Calculated properties

According to RPBE//rev-vdW-DF2, Si3H8(ads) → SiH3SiHSiH3(ads) + H(ads) on MoSi2(112) (tetragonal, Si termination, Br precoverage 6.5 nm⁻²) (1.24 nm² cell) (remark: not checked against measurements; the surface itself rearranges; the layer rearranges into a higher form than its reference, and a lower one may exist; the layer has a lower arrangement that the search missed) has a reaction energy (each species adsorbed separately) of 0.96 eV.

At the optB88-vdW//rev-vdW-DF2 level, the reaction HCOOH* → COOH* + H* on Ru(10-15) precovered with 1.8 (EtCp) per nm² (1.69 nm² cell) (remark: not checked against measurements; an adsorbed state may be short-lived) shows a reaction energy (each species adsorbed separately) of -0.58 eV.

According to r²SCAN+rVV10//rev-vdW-DF2, Al(N(CH3)2)2(acac)* → Al(N(CH3)2)2* + acac* on the Al/Ru-terminated RuAl(110) surface (acac: acetylacetonate) (remark: this method puts whole depositions too far uphill; the slab's lower magnetic state isn't used) has a reaction energy (each species adsorbed separately) of 0.64 eV.

At the optB88-vdW//rev-vdW-DF2 level, the reaction CF2CCHC(CF2)O* → CFCCHC(CF2)O* + F* on Al/Cu-terminated θ-CuAl2(101) (remark: not checked against measurements; the surface itself rearranges) shows a reaction energy (each species adsorbed separately) of -1.62 eV.

At the optB88-vdW//rev-vdW-DF2 level, hydrogen loss from adsorbed CH3CH2OH (CH3CH2OH* → CH2CH2OH* + H*) on the Ir(111) slab carrying 1.9 preadsorbed C5H4Me groups per nm² (1.61 nm² cell) (remark: not checked against measurements) shows a reaction energy (each species adsorbed separately) of -0.05 eV.

At the r²SCAN+rVV10 level, the etch step (*O)2SiF2 + HCl(g) + NH3(g) → (*O)SiClF2 + *OH + NH3(g) (HCl breaking the Si-O back bond, with NH3 as the proton's relay) on α-quartz SiO2(0001) with 9.7 geminal silanols per nm² (1.44 nm² cell) (remark: not checked against measurements) shows a reaction energy (from the separated reactants to the separated products) of 0.58 eV, a reaction energy (from the separated reactants to the separated products, at the best site found) of 0.14 eV and a reaction energy (from the separated reactants to the adsorbed products, before desorption) of -0.05 eV.

According to rev-vdW-DF2, the reaction CHCCHCCO* → CHCCHC* + CO* on Rh(100) (remark: not checked against measurements) has a reaction energy (each species adsorbed separately) of -0.79 eV.

According to rev-vdW-DF2//r²SCAN+rVV10, the etch step ClF3(g) → ClF2 (on 3 La) + F (on 3 La), with the surface's La-O, La-O, La-O and O-O formed, and La-O parted (ClF3 breaking its Cl-F bond) on hexagonal La2O3(0001) with no adsorbates (1.20 nm² cell) (remark: not checked against measurements; other bonds change too) has a reaction energy (from the separated reactants to the product) of -4.11 eV.

At the r²SCAN+rVV10//rev-vdW-DF2 level, HCN(a) → CN(a) + H(a) on the Al-terminated (10-11) face of Ni2Al3 (remark: not checked against measurements) shows a reaction energy (each species adsorbed separately) of 0.53 eV.

At the RPBE//rev-vdW-DF2 level, the reaction Ti(N(CH3)2)3(Cp)* → Ti(CH3NCH2)(N(CH3)2)2(Cp)* + H* on Si/Ti-terminated C54-TiSi2(131) (axes a < b < c) (remark: this method puts whole depositions too far uphill; an adsorbate's ring lies on the surface, and has nearly left its metal; a bond is so stretched that an adsorbate may be little more than its pieces) shows a reaction energy (each species adsorbed separately) of 0.14 eV.

At the r²SCAN+rVV10//rev-vdW-DF2 level, the splitting of surface-bound CH3OH into surface-bound CH3O and one H adatom on Mo(321) with C6H5C2H5 preadsorbed at an areal density of 1.2 nm⁻² (1.67 nm² cell, PhEt: ethylbenzene) (remark: not checked against measurements) shows a reaction energy (each species adsorbed separately) of -2.04 eV.

At the RPBE//rev-vdW-DF2 level, the SiFI2* → SiI2* + F* step on ZrSi2(021) with Si termination and axes c < a < b (remark: not checked against measurements) shows a reaction energy (each species adsorbed separately) of -0.28 eV.